Simulation summary

Within r2SCAN, Ag6Ga3Al2 (space group R-3m, #166) is found to have a nearest neighbours (Ag–Al) of 2.76 Å and a nearest neighbours (Ag–Ga) of 2.82 Å.

Within r2SCAN+rVV10, Cs2CuCdCl6 (space group I4/mmm, #139) is found to have a nearest neighbours (Cu–Cl) of 2.30 Å, a nearest neighbours (Cd–Cl) of 2.46 Å and a nearest neighbours (Cs–Cl) of 3.56 Å.

NaCuSbTe3 (space group P21/m, #11) was studied in r2SCAN+rVV10, where its nearest neighbours (Cu–Cu) equals 2.56 Å, its nearest neighbours (Cu–Te) equals 2.59 Å, its nearest neighbours (Sb–Te) equals 2.99 Å and its nearest neighbours (Na–Te) equals 3.27 Å.

Ba3La2Ge4 (space group P21/c, #14) was studied in r2SCAN, where its nearest neighbours (Ge–Ge) equals 2.57 Å, its nearest neighbours (La–Ge) equals 3.16 Å and its nearest neighbours (Ba–Ge) equals 3.36 Å.

MgTa3Fe8 (space group P3m1) was studied in r2SCAN, where its nearest neighbours (Fe–Fe) equals 2.39 Å, its nearest neighbours (Ta–Fe) equals 2.81 Å and its nearest neighbours (Mg–Fe) equals 2.84 Å.

Within r2SCAN, TaFeAs (space group F-43m, #216) is found to have a nearest neighbours (Fe–As) of 2.45 Å and a nearest neighbours (Ta–Fe) of 2.45 Å.

Pt3ZnB (space group R-3m, #166) was studied in r2SCAN, where its nearest neighbours (Pt–B) equals 2.15 Å and its nearest neighbours (Pt–Zn) equals 2.71 Å.

Within r2SCAN, LiCdSbF6 (space group P312, #149) is found to have a nearest neighbours (Li–F) of 2.06 Å, a nearest neighbours (Cd–F) of 2.22 Å and a nearest neighbours (Sb–F) of 2.22 Å.

Sr4As2O (space group P21/m, #11) was studied in r2SCAN+rVV10, where its nearest neighbours (Sr–O) equals 2.28 Å and its nearest neighbours (Sr–As) equals 3.05 Å.

Within r2SCAN, Y4NiIr2 (space group R-3m, #166) is found to have a nearest neighbours (Y–Ir) of 2.92 Å and a nearest neighbours (Y–Ni) of 2.94 Å.

CoAuZn5 (space group P4/mmm, #123) was studied in r2SCAN, where its nearest neighbours (Co–Zn) equals 2.58 Å, its nearest neighbours (Zn–Zn) equals 2.58 Å and its nearest neighbours (Au–Zn) equals 2.66 Å.

Within r2SCAN, SrReON2 (space group P1) is found to have a nearest neighbours (Re–N) of 1.81 Å, a nearest neighbours (Re–O) of 2.02 Å, a nearest neighbours (Sr–O) of 2.61 Å and a nearest neighbours (Sr–N) of 2.69 Å.

Within r2SCAN, Cu2CoGa (space group F-43m, #216) is found to have a nearest neighbours (Cu–Co) of 2.50 Å and a nearest neighbours (Cu–Ga) of 2.50 Å.

C16H12O5S (space group P-1, #2) was studied in r2SCAN+rVV10, where its nearest neighbours (C–H) equals 1.08 Å, its nearest neighbours (C–O) equals 1.36 Å, its nearest neighbours (C–C) equals 1.37 Å and its nearest neighbours (O–S) equals 1.44 Å.

Within r2SCAN, Sr2Mg6Zn3 (space group P-62m) is found to have a nearest neighbours (Mg–Zn) of 2.73 Å and a nearest neighbours (Sr–Zn) of 3.48 Å.

Ba4BiSbO (space group Cmcm, #63) was studied in r2SCAN+rVV10, where its nearest neighbours (Ba–O) equals 2.64 Å, its nearest neighbours (Ba–Sb) equals 3.47 Å and its nearest neighbours (Ba–Bi) equals 3.60 Å.

Hf4ZnC2P (space group P-6m2, #187) was studied in r2SCAN, where its nearest neighbours (Hf–C) equals 2.29 Å, its nearest neighbours (Hf–P) equals 2.62 Å and its nearest neighbours (Hf–Zn) equals 2.94 Å.

Within r2SCAN, CoRh5S8 (space group F-43m) is found to have a nearest neighbours (Co–S) of 2.26 Å and a nearest neighbours (Rh–S) of 2.30 Å.

Ba2PmUO6 (space group Fm-3m, #225) was studied in r2SCAN+U, where its nearest neighbours (U–O) equals 2.14 Å, its nearest neighbours (Pm–O) equals 2.30 Å and its nearest neighbours (Ba–O) equals 3.14 Å.

Within r2SCAN, BaCo12B6 (space group R-3m) is found to have a nearest neighbours (Co–B) of 2.03 Å and a nearest neighbours (Ba–B) of 3.11 Å.

HgSnF6 (space group R-3, #148) was studied in r2SCAN, where its nearest neighbours (Sn–F) equals 1.98 Å and its nearest neighbours (Hg–F) equals 2.30 Å.

LaPt2Ga (space group P63/mmc, #194) was studied in r2SCAN, where its nearest neighbours (Pt–Ga) equals 2.62 Å and its nearest neighbours (La–Pt) equals 3.13 Å.

Within r2SCAN, CaMgCo2Ge2 (space group P-3m1, #164) is found to have a nearest neighbours (Co–Ge) of 2.44 Å, a nearest neighbours (Mg–Co) of 2.58 Å and a nearest neighbours (Ca–Ge) of 3.11 Å.

CsCl-type YCd was studied in r2SCAN, where its nearest neighbours (Y–Cd) equals 3.24 Å.

Within r2SCAN, Sr2TmBiO6 (space group R-3, #148) is found to have a nearest neighbours (Bi–O) of 2.09 Å, a nearest neighbours (Tm–O) of 2.19 Å and a nearest neighbours (Sr–O) of 2.51 Å.

PbBi6O12 (space group R-3, #148) was studied in r2SCAN, where its nearest neighbours (Pb–O) equals 2.18 Å and its nearest neighbours (Bi–O) equals 2.20 Å.

Na2NbO3F (space group P4/nmm, #129) was studied in r2SCAN, where its nearest neighbours (Nb–O) equals 1.82 Å, its nearest neighbours (Nb–F) equals 2.18 Å, its nearest neighbours (Na–F) equals 2.19 Å and its nearest neighbours (Na–O) equals 2.26 Å.

Within r2SCAN, CaPdCuSi2 (space group I-4m2, #119) is found to have a nearest neighbours (Si–Si) of 2.37 Å, a nearest neighbours (Cu–Si) of 2.42 Å, a nearest neighbours (Pd–Si) of 2.42 Å and a nearest neighbours (Ca–Si) of 3.15 Å.

Ta6Rh5Pd (space group Immm, #71) was studied in r2SCAN, where its nearest neighbours (Ta–Rh) equals 2.77 Å and its nearest neighbours (Ta–Pd) equals 2.82 Å.

Within r2SCAN+rVV10, Tl2TiI2Br4 (space group I4/mmm, #139) is found to have a nearest neighbours (Ti–Br) of 2.48 Å, a nearest neighbours (Ti–I) of 2.78 Å and a nearest neighbours (Tl–I) of 3.62 Å.

CrFe4Ga (space group Imma, #74) was studied in r2SCAN, where its nearest neighbours (Fe–Fe) equals 2.44 Å, its nearest neighbours (Cr–Fe) equals 2.51 Å and its nearest neighbours (Fe–Ga) equals 2.54 Å.

SrFe2B6 (space group Immm, #71) was studied in r2SCAN, where its nearest neighbours (B–B) equals 1.76 Å, its nearest neighbours (Fe–B) equals 2.13 Å and its nearest neighbours (Sr–B) equals 2.85 Å.